Computed values

compound; space group; functional; remark; highest-frequency Γ mode without LO–TO splitting [1/cm]
OsSb2; Pnnm; PBEsol; without LO-TO splitting; 234